Calculated properties

Formula & Theory & Remark & Stretched W-C bond length in the TS geometry (bond breaking) [Å] & C···H distance in the TS geometry (bond making) [Å] & Modulus of the imaginary harmonic frequency of the transition structure on a rigid slab [cm^-1] & net adsorbate charge at the transition state from Bader analysis [e] & ZPE difference between transition state and initial state [eV] \\
\hline
reaction WH2Cp2* + H* → WH2(Cp)* + CpH* on W(110) & rev-vdW-DF2 & the saddle is only one stage's, and another may be higher; the barrier may be far too high, as the path may not begin at the reactant's lowest pose; DFT didn't follow the whole path & 3.06 & 1.10 & 49 & -1.35 & 0.12 \\